Task: estimate the HSEsol result for Pt5InP (No. 123).
Answer: min. optical phonon freq. at Γ (imag. as negative) 61.17 cm⁻¹

Task: estimate the AM05 result for Na4Zn (No. 139).
Answer: min. optical phonon freq. at Γ (imag. as negative) 49.27 cm⁻¹

Q: What does PBEsol give for ScZrSi2As2 (No. 99)?
A: The min. optical phonon freq. at Γ (imag. as negative) is 83.24 cm⁻¹.

Q: What does r²SCAN give for LaMo2Si2C (No. 123) (+2.4% uniaxial deformation along [110])?
A: The min. optical phonon freq. at Γ (imag. as negative) is 114.3 cm⁻¹.